First-principles data

AlN, substitutional Si on the Al site paired with a N self-interstitial (Si_Al–Nᵢ), charge +1, spin 1/2, about Cs symmetry, nucleus: N with 1 N at 1.35 Å, 1 Si at 1.70 Å and 3 Al at 2.17 to 2.24 Å, part of the defect and with the most spin / HSE06 hybrid DFT / smallest-magnitude principal value of the ¹⁴N hyperfine tensor -9.09 MHz / nitrogen-14 hyperfine interaction tensor eigenvalue with the middle absolute value -9.75 MHz / principal ¹⁴N hyperfine coupling constant of largest magnitude 67.3 MHz / core contribution to A_iso(¹⁴N) -25.1 MHz
h-BN (P6₃/mmc), antisite N on the B sublattice paired with a B monovacancy (NB–VB), at the measured lattice, charge 0, spin 1/2, about Cs symmetry, nucleus: N with 2 B at 1.38 to 1.40 Å, 2.47 Å from the atom with the most spin / HSE06 hybrid DFT / smallest-magnitude principal value of the ¹⁴N hyperfine tensor 81.0 MHz / nitrogen-14 hyperfine interaction tensor eigenvalue with the middle absolute value 84.3 MHz / principal ¹⁴N hyperfine coupling constant of largest magnitude 140 MHz / core contribution to A_iso(¹⁴N) -18.6 MHz
GaN, substitutional Ir on the Ga site (IrGa), charge +1, spin 1/2, about Cs symmetry, nucleus: N with 3 Ga at 1.94 to 1.99 Å and 1 Ir at 1.99 Å, 1.99 Å from the atom with the most spin, mean of 2 alike / HSE06 hybrid DFT / smallest-magnitude principal value of the ¹⁴N hyperfine tensor 8.95 MHz / nitrogen-14 hyperfine interaction tensor eigenvalue with the middle absolute value 10.8 MHz / principal ¹⁴N hyperfine coupling constant of largest magnitude 29.8 MHz / core contribution to A_iso(¹⁴N) -5.51 MHz